Simulation summary

* amorphous oxide of Ga and Zn in the atomic ratio 2:1, O atom (bonded to 2 Ga and 1 Zn; 2.79 Å from the defect) at an O vacancy (charge +2; the missing O was bonded to 2 Ga and 1 Zn; nearest metals Zn at 1.9 Å, Ga at 1.9 Å, Ga at 3.0 Å, Zn at 3.3 Å and Ga at 3.5 Å): LAK on r2SCAN geometries (remark: such values missed their lab check; a learned potential made the glass) quadrupole coupling C_Q of ¹⁷O 4.76 MHz
* Ni(111) with adsorbed SiC(CH3)(NCH3)2: rev-vdW-DF2 (remark: some starts fell apart, so it may be short-lived) shortest bond from adsorbate N to surface Ni 1.93 Å, shortest bond from adsorbate Si to surface Ni 2.17 Å, longest C-N bond length within the adsorbate 1.50 Å, C-C bond length within the adsorbate 1.53 Å, C-Si bond length within the adsorbate 2.06 Å
* monoclinic ZrO2 [P21/c], Ca on Zr's site next to Cl on O's site, charge -2, spin 1/2, on the O site with 3 Zr at a mean 2.09 Å, about C1 symmetry, nucleus: Zr with 6 O at 2.05 to 2.29 Å and 1 Cl at 2.47 Å, with the most spin: r2SCAN on HSE06 geometries (remark: not checked against measurements) quadrupole coupling eQVzz/h of ⁹¹Zr 29.3 MHz
* a-HfO2 terminated by OH at an areal density of 6.7 nm⁻², band of the antisymmetric Mo-O stretch of O bonded to Hf and Mo (one mode per cell) at the reacting site after the step O-H* + MoO2Cl2 → O-MoO2Cl* + HCl, cell area 1.2 nm²: DFT (PBEsol) (remark: not checked against measurements; one small patch, and a learned potential made the glass; the product may have lower forms; rough, from few k-points) infrared intensity (per cell, summed over both in-plane directions) 560 km/mol
* gaseous SeMe(tBu), name: (tert-butyl)(methyl)selenium: ωB97M-V without VV10//ωB97X-D3(BJ) dipole moment 1.46 D
* polar orthorhombic (Pca21) ZrO2 with Tb on 18.8% of the cation sites and compensating vacancies on 4.69% of the O sites, stress-free, one quasi-random Zr26Tb6O61 cell: HSE06 hybrid DFT (remark: not checked against measurements; the polar phase is strongly distorted; a more distorted form of the stress-free polar phase is lower) lattice constant a 5.255 Å, lattice constant b 5.136 Å, lattice constant c 5.170 Å
* hydroxylated hexagonal (wurtzite) ZnO(10-10) with terminal OH at 3.0, bridging OH at 3.0 and H2O at 3.0 per nm², surface O atom (bonded to Zn, and to Ta of the adsorbate; accepting an H bond from O; level with the adsorbate-free surface's top heavy atom) beside the adsorbed product of the step O-H* + Ta(NMe2)5 → O-Ta(NMe2)4* + HNMe2, surface concentration Γ = 0.75 nm⁻²: HSE06 ΔSCF on r2SCAN+rVV10 geometries (remark: its lab check passed, but had no case like this; the product may have lower forms) core-level O 1s binding energy (from the vacuum level of the adsorbate-free surface, calibrated to one measured line) 534.83 eV, core-level O 1s binding-energy shift (relative to the substrate's own line) -0.12 eV
* α-quartz SiO2(0001) with a geminal silanol surface concentration of 9.7 × 10¹⁴ cm⁻², C atom (bonded to 2 H, and to O and Si of the surface) of intact adsorbed CH2, surface concentration Γ = 0.70 nm⁻²: r2SCAN ΔSCF on r2SCAN+rVV10 geometries (remark: its lab check passed, but had no case like this; at best metastable, as a reacted form is lower) core-level C 1s binding energy (from the vacuum level of the adsorbate-free surface, calibrated to one measured line) 291.55 eV
* amorphous oxide of In and Ga in the atomic ratio 1:5, Ga atom (bonded to 4 O; 2.31 Å from the defect) at interstitial H (charge -1; as a hydroxyl; nearest metals Ga at 2.3 Å, Ga at 2.6 Å, In at 2.7 Å, Ga at 2.8 Å and Ga at 3.1 Å): r2SCAN meta-GGA (remark: such values missed their lab check; a learned potential made the glass; metals trap two of the electrons, and in HSE06 such forms are almost never as stable as charge +1) quadrupole coupling C_Q of ⁷¹Ga 16.6 MHz, field-gradient asymmetry η 0.12
* the reaction Cu(dmap)2* → Cu(CH3N(CH3)CH2C(CH3)O)(dmap)* + H* on Al-terminated θ-CuAl2(001), dmap: 1-dimethylamino-2-propoxide: RPBE//rev-vdW-DF2 (remark: a bond is so stretched that an adsorbate may be little more than its pieces; the barrier may be too low, as DFT didn't follow the whole path; the barrier may be far too high, as the path may not begin at the reactant's lowest pose) activation barrier from the adsorbed reactant 1.34 eV
* dissociation of adsorbed SiHCl3 into adsorbed SiCl3 and H on F-covered, Si-terminated tetragonal MoSi2(112) (14.5 F nm⁻²), surface cell area 1.24 nm²: harmonic transition-state theory on r2SCAN+rVV10//rev-vdW-DF2 (remark: the same calculation in rev-vdW-DF2 missed its lab check on clean surfaces' barriers; the surface itself rearranges; the layer has a lower arrangement that the search missed; the layer rearranges into a higher form than its reference, and a lower one may exist; may include a further rebuilding of the surface; may be too fast, as any rise to the separated fragments isn't counted) log10 of the forward rate constant in s⁻¹ (200 °C) -4.9, log10 of the forward rate constant in s⁻¹ (300 °C) -1.9, log10 of the forward rate constant in s⁻¹ (400 °C) 0.2
* zinc-blende GaAs [F-43m], Ti on Ga's site, charge 0, spin 1/2, about D2d symmetry, nucleus: As with 3 Ga at 2.45 to 2.46 Å and 1 Ti at 2.51 Å, 2.51 Å from the atom with the most spin, mean of 4 alike: r2SCAN on HSE06 geometries (remark: the isotropic part lacks core polarization; in a test radical the isotropic part was over 25% off the all-electron value) isotropic ⁷⁵As hyperfine coupling a -44.1 MHz, axial ⁷⁵As hyperfine coupling b (A∥ = a + 2b) -5.26 MHz
* amorphous oxide of In and Ga in the atomic ratio 1:2, O atom (bonded to 1 In and 2 Ga; 3.04 Å from the defect) at an O vacancy holding one H (charge +1; as H on metal; the missing O was bonded to 2 In and 1 Ga; nearest metals Ga at 1.9 Å, In at 2.7 Å, Ga at 3.0 Å, Ga at 3.2 Å and In at 3.2 Å): r2SCAN meta-GGA (remark: not checked against measurements; a learned potential made the glass; without the cell's charged background, about 0.2 eV higher per unit of positive charge; with the core hole its sign may differ) initial-state O 1s binding-energy shift (relative to its element's mean in the defect-free film) -0.20 eV, initial-state O 1s binding-energy shift (relative to the same atom without the defect) -0.04 eV
* non-crystalline In–Ga–Zn oxide with [In]:[Ga]:[Zn] = 1:3:6, Zn atom (bonded to 4 O at 1.90 to 2.04 Å), defect-free, melt-quenched sample 7: HSE06 on r2SCAN geometries (remark: such values missed their lab check; a learned potential made the glass) quadrupole coupling C_Q of ⁶⁷Zn 20.1 MHz
* gaseous SF3Br, name: bromotrifluorosulfur: binary-encounter-Bethe (BEB) theory on G0W0 levels//ωB97X-D3(BJ) (remark: not checked against measurements) total electron-impact ionization cross section at 100 eV 10.0 Å², total electron-impact ionization cross section at 200 eV 8.62 Å², total electron-impact ionization cross section at 500 eV 5.41 Å², total electron-impact ionization cross section at 1000 eV 3.37 Å²
* Zn4SeS3 [P-43m], Pd at an interstitial site, atomically ordered alloy: r2SCAN with HSE06 band edges (remark: a lower state may be missing) zero phonon line (electron capture at charge +1) 2.09 eV, relaxation energy (electron capture at charge +1) 0.69 eV, emission width at 300 K (electron capture at charge +1) 0.45 eV
* cubic (zinc blende) Al0.67Sc0.33N with 2.08% cation substitution by Hf and 2.08% anion substitution by C, σ = 0, single SQS configuration, Al31Sc16HfCN47: DFT (PBEsol) (remark: not checked against measurements) lattice constant a 4.548 Å
* amorphous-phase GeO2, one NH3 molecule, guest stationary in the most stable position of one cell, its centre 2.49 Å from the nearest atom of the empty glass, nearest guest–host pair H–O at 1.98 Å: r2SCAN+rVV10 (remark: a learned potential made the glass) harmonic wavenumber of the guest with the glass held still (highest mode) 3510 cm-1, harmonic wavenumber of the guest with the glass held still (2nd highest mode) 3470 cm-1, harmonic wavenumber of the guest with the glass held still (3rd highest mode) 3370 cm-1, harmonic wavenumber of the guest with the glass held still (4th highest mode) 1620 cm-1, harmonic wavenumber of the guest with the glass held still (5th highest mode) 1600 cm-1, harmonic wavenumber of the guest with the glass held still (6th highest mode) 1290 cm-1
* amorphous In-Ga-Zn oxide (In:Ga:Zn = 1:3:2), O atom (neighbours Ga at 1.88 Å (which has 4 O), Zn at 1.99 Å (4 O), Zn at 2.08 Å (5 O), Zn at 2.20 Å (4 O); 2.79 Å from the defect) at an O vacancy (charge 0; the missing O was bonded to 2 In and 2 Zn; nearest metals Zn at 1.4 Å, In at 1.8 Å, Zn at 2.3 Å, In at 3.1 Å and Zn at 3.2 Å), 1 eV broadening, energy scale calibrated to ZnO's measured peak: r2SCAN with half a core hole (remark: not checked against measurements; a learned potential made the glass) peak cross-section of the O K-edge absorption (1st of 4 peaks) 1.39 Mb, peak cross-section of the O K-edge absorption (2nd of 4 peaks) 0.98 Mb, peak cross-section of the O K-edge absorption (3rd of 4 peaks) 0.58 Mb, peak cross-section of the O K-edge absorption (4th of 4 peaks) 0.59 Mb
* Mn5 cluster adsorbed on clean ZrN(100), most stable flat-lying geometry: r2SCAN+rVV10 shortest Mn-Mn distance within the cluster 2.83 Å, shortest distance to a surface N atom 2.09 Å, net Bader charge on the cluster 0.12 e, net Hirshfeld spin moment on the cluster 5.1 μB, adhesion energy against the free cluster frozen in this shape (positive if bound) 9.84 eV
* amorphous-phase SrTiO3, reaction Sr-O + NH3 → Sr-NH2 + H-O of one molecule with one Sr-O bond, at one 2.5 Å bond picked as typical, with the attacked Sr bonded to 8 O, and the leaving O to 1 Ti and 4 Sr at angles of 87°, 95°, 104° and 105° to the bond: rev-vdW-DF2 on r2SCAN+rVV10 geometries (remark: barely checked against measurements; a learned potential made the glass; other bonds change too; probably about 0.2 eV too low, to judge by coupled cluster on molecules; the search is unsure in glasses with a metal; includes the molecule's move from another atom, where it may react more easily; the attacked bond doesn't fully break) activation barrier (from the molecule's lowest state beside the bond) 1.32 eV
* amorphous oxide of Ga and Zn in the atomic ratio 5:1, O atom (bonded to 3 Ga; 2.72 Å from the defect) at an O vacancy holding two H (charge 0; as two H on metals; the missing O was bonded to 3 Ga; nearest metals Ga at 1.7 Å, Ga at 1.9 Å, Ga at 2.1 Å, Zn at 2.9 Å and Ga at 3.0 Å): r2SCAN meta-GGA (remark: such values missed their lab check; a learned potential made the glass) quadrupole coupling C_Q of ¹⁷O 4.16 MHz, field-gradient asymmetry η 0.66
* reaction Si2H6* + Cl* → SiH3SiH2* + HCl* on Si-terminated NbSi2(10-12) precovered with 9.1 Cl per nm², surface cell area 1.53 nm²: harmonic transition-state theory on RPBE//rev-vdW-DF2 (remark: the surface itself rearranges; the layer rearranges into a lower form than its reference; the layer rearranges into a higher form than its reference, and a lower one may exist; an adsorbed state may be short-lived; the layer has a lower arrangement that the search missed; the barrier may be too high, as the path starts above the reactants' lowest state; the search may have missed a lower arrangement of the layer; may include a further rebuilding of the surface) log10 of the backward rate constant in s⁻¹ (300 °C, per site at unit coverages) 0.8
* Ni2Si [Pnma], Cr migration by the vacancy mechanism, on Ni's site, paired with a vacancy of Ni, axes b < a < c, rich limits set by the pure elements or spontaneous vacancies, ignoring other compounds: PBEsol on r2SCAN geometries (remark: the same calculation in r2SCAN missed its lab check; diffusion in real samples may be far faster) activation energy of diffusion with equilibrium vacancies (Ni-rich) 2.59 eV, activation energy of diffusion with equilibrium vacancies (Si-rich) 1.65 eV